HSE06 run on OH on Se's site in free-standing monolayer WSe2 (2H) under 2% biaxial compression (remark: not checked against measurements) finished: formation energy when neutral (from O2 gas, H2 gas and solid Se) = -0.13 eV